Simulation summary

Compound, System, Theory, Remark, Average effective coordination number of Sr, Average bond distance of Sr to its bonded neighbors [Å], Average effective coordination number of Hf, Average bond distance of Hf to its bonded neighbors [Å], Average effective coordination number of O, Average bond distance of O to its bonded neighbors [Å]
t-phase HfO2 (P42/nmc) with 3.12% Sr (cation-site basis) and 1.56% compensating O vacancies (O-site basis), "+1% biaxial strain relative to the polar phase's (111) plane, lowest-energy orientation for this phase, one Hf31SrO63 SQS cell", r2SCAN+rVV10, "the tetragonal cell is distorted, and is tetragonal only on average", 7.8, 2.532, 6.6, 2.131, 3.3, 2.135